Computed values

When Lu substituting for Y in Y2Zn2In (P4/mbm) (1 in 12) is calculated with PBEsol, the substitutional energy is 0.15 eV. When Sn_Ge (8-fold site) in Y2Pt4InGe3 (C222) (1 in 9) is calculated with PET-MAD-S 1.6 (machine-learned potential), the substitutional energy is -0.16 eV. When Se_O in antiperovskite Ca3SnO (1 in 7) is calculated with HSE06, the substitutional energy is 3.48 eV. We ran HSE06 on Hf_W in WAlO4 (C2/m) (1 in 8) and found that its substitutional energy is -3.55 eV. When S_C (site 2 of 3) in Zr8C5N3 (R-3m) (1 in 10) is calculated with HSE06, the substitutional energy is 0.06 eV. When O_N (site 1 of 2) in Zr3CN2 (P-6m2) (1 in 12) is calculated with r²SCAN, the substitutional energy is -2.00 eV. When As substituting for Sb in RbKNaSb (P-3m1) (1 in 8) is calculated with r²SCAN+D4+SOC, the substitutional energy is 0.39 eV. We ran PET-OMAD-S+D3(BJ) (machine-learned potential) on In_Au in LaAuBi (P63/mmc) (1 in 12) and found that its substitutional energy is 1.06 eV. When Ti_Sc in LaScAl2 (Fm-3m) (1 in 8) is calculated with HSE06 (remark: doubtful: a missing or small moment may come from starting with too little spin, or none), the substitutional energy is 1.30 eV. When Te_P (3-fold site) in Sr3Ag2Zn2P4 (P-3m1) (1 in 12) is calculated with PET-OMAD-S (machine-learned potential), the substitutional energy is 0.19 eV. When As_S in ordered Cd0.25Hg0.75S0.25Te0.75 (Amm2) (1 in 4) is calculated with LDA, the substitutional energy is 1.05 eV. When Si_As in AlB2PAs2 (Imm2) (1 in 18) is calculated with LDA (remark: doubtful: it includes the strain energy of another functional's geometry), the substitutional energy is 0.81 eV.